Calculations on hexagonal KSb4O6Br in P6/mmm with HSE06 yield a calculated E_gap of 3.7 eV.
With HSE06, we obtain for Ba2UO2Br2F4 in I4/mmm a calculated E_gap of 3.8 eV.